crystal  symmetry  theory  remark  result
ZrTa3C4  I4/mmm  the Boltzmann equation for a metal (on r2SCAN's electron-phonon coupling, with PBEsol's spin-orbit correction)  -  conduction-electron mean free path at 300 K calculated with r2SCAN plus any correction for spin-orbit interaction 4.1 nm; phonon-limited electrical resistivity at 300 K (r2SCAN, including any spin-orbit correction) 22.73 μΩ·cm; ρ(300 K) for 8 nm × 8 nm wire (r2SCAN, SOC-corrected where applicable) 27.4 μΩ·cm; τ$_{Drude}$(300 K) 4.4 fs; resistivity anisotropy ρ$_{max}$/ρ$_{min}$ (r2SCAN, with any spin-orbit correction) 1.11; phonon-limited resistivity at 300 K along the most conductive direction (r2SCAN, with any spin-orbit correction) 21.95 μΩ·cm
hafnium zirconium nitride (HfZr$_{5}$N$_{5}$)  No. 12  r²SCAN  -  atomic volume 13.1 Å^3/atom
cesium cerium telluride (Cs$_{2}$Ce$_{2}$Te$_{5}$)  No. 64  HSE06  -  calculated smallest direct band-gap energy E$_{g}$,dir 0.77 eV
thorium tin carbide (Th$_{3}$SnC)  No. 63  r²SCAN  -  total magnetic moment per atom 0.00 μB per atom
t-Se  -  DD-RSH-CAM with spin-orbit coupling  -  calculated energy by which the lowest direct gap exceeds the band gap with the DD-RSH-CAM functional 0.10 eV
chalcopyrite AlAgSe$_{2}$  -  r2SCANh  -  static dielectric constant κ 8.1
BaPo  Fm-3m  HSE06  -  HSE06 maximum zone-center phonon frequency without the non-analytical term correction 80 cm^-1; IR intensity of the strongest mode (HSE06) 224 km/mol per formula unit; volume-normalised total infrared band strength at the HSE06 level 2.42 km/mol per Å³; HSE06 IR intensity ratio I$_{max}$/ΣI 100 %; position of the strongest IR peak (HSE06) 80 cm^-1
Cu2MgSnTe4  I-42m  AMSET without the carriers' screening of phonons (r2SCAN's bands fitted to HSE06's, with spin-orbit coupling)  -  relative contribution of polar optical phonons to hole scattering in the pure crystal at 900 K 85 %; best-to-worst-axis S²σ ratio at 900 K from AMSET, at the hole concentration that maximises the best-axis S²σ 1.1; maximum p-type power factor along the best axis at 900 K from AMSET 39.4 μW/(cm K²); hole conductivity σ$_{p}$ from AMSET (10¹⁹ holes/cm³, 900 K) 81 S/cm; AMSET-calculated mobility at 900 K for a hole concentration of 10¹⁹ cm⁻³ 50 cm²/(V s)
ordered CuBTe$_{0.5}$S$_{1.5}$  No. 5  r²SCAN  -  highest principal lattice thermal conductivity (LTC) at 300 K from an r2SCAN phonon BTE calculation 5.82 W/mK
Cr$_{3}$MnAl$_{2}$ intermetallic  No. 123  r2SCAN, with independent particles  -  optical constant k of the film at 248 nm 2.30; film n at 248 nm 1.83
Hf$_{4}$C$_{3}$N  No. 166  r²SCAN  -  r2SCAN resistivity of a square wire of width 8 nm at 300 K 32.5 μΩ·cm
MnCaPF  No. 129  r²SCAN  -  density 3.68 g/cm^3; formation energy with respect to competing phases -10 meV per atom; cohesive energy of the solid 4.62 eV/atom
potassium barium niobium oxide (KBa$_{2}$Nb$_{3}$O$_{9}$)  No. 164  r²SCAN  -  density 6.06 g/cm^3; formation energy with respect to competing phases -3 meV per atom; cohesive energy of the solid 6.35 eV/atom; total DOS at the Fermi energy 0.21 per eV per atom
SnGa$_{4}$Sb$_{2}$Te  No. 121  Boltzmann equation in r2SCAN+rVV10  -  coherence fraction κ$_{C}$/(κ$_{P}$ + κ$_{C}$) at 300 K from r2SCAN BTE calculations 1.04 %; r2SCAN Boltzmann-transport lattice thermal conductivity anisotropy (highest/lowest direction) at 300 K 1.12; smallest eigenvalue of the κ$_{L}$ tensor at 300 K (r2SCAN-BTE) 13.32 W/mK; r2SCAN Boltzmann-equation mean phonon linewidth relative to frequency at 300 K 0.74 %; mean phonon thermal conductivity κ$_{ph}$ at 300 K calculated using r2SCAN with van der Waals corrections 14.38 W/mK
SrCa3O4  C2/m  DD-r2SCANH with spin-orbit coupling  -  calculated band gap E$_{g}$ 6.50 eV
IrPt2Au  P4/mmm  r²SCAN  -  root-mean-square band velocity at E$_{F}$ 4.44 10⁵ m/s; a-axis plasma frequency 6.11 eV; ω$_{p}$,b 6.11 eV; intraband plasma frequency for c-axis polarisation 4.45 eV
Sc2TiN3  P-3m1  r²SCAN  -  ΔE$_{f}$ -2.10 eV/atom
neodymium nickel telluride (Nd$_{3}$NiTe)  No. 11  r2SCAN, for the best-conducting or the mean polarisation  above a zero of ε1 at 3.17 eV that is too damped to count  ħω_p of the lowest plasmon (most conductive polarisation or polarisation average) 13.32 eV
CdSbSe$_{2}$Cl  No. 12  r2SCAN+rVV10, without spin-orbit coupling, at 300 K  -  electron DOS mass 0.37 mₑ; density of states effective mass of holes m$_{dh}$ 2.08 mₑ
tin selenide (Sn$_{2}$Se$_{3}$)  No. 164  r²SCAN  -  room-temperature resistivity 123.5 μΩ·cm
As$_{2}$S$_{3}$  No. 62  AMSET without the carriers' screening of phonons (r2SCAN's bands fitted to HSE06's, with spin-orbit coupling)  -  electron drift mobility μ computed using AMSET at a carrier density of 10¹⁹ cm⁻³ and 600 K 16 cm²/(V s)
mercury gallium selenide (HgGa$_{2}$Se$_{3}$)  No. 11  HSE06  or more  largest principal electron effective mass (HSE06) 50 mₑ
kappa-Mo$_{4}$Zr$_{9}$B  -  r²SCAN  -  K$_{0}$ 136 GPa
ordered In$_{0.5}$Al$_{0.5}$N  No. 122  TASK  -  excess of the minimum direct energy gap over E$_{g}$ (DFT, TASK functional) 0.00 eV